## L12 ScAl3 in Pm-3m, no. 221, at 10 GPa
LAK results
density of states within about 0.2 eV of the Fermi level: 0.255 states/eV per atom
mean Fermi velocity: 9.102 10⁵ m/s

## TaGe in P63/mmc
SCAN results
density of states within about 0.2 eV of the Fermi level: 0.869 states/eV per atom
mean Fermi velocity: 3.927 10⁵ m/s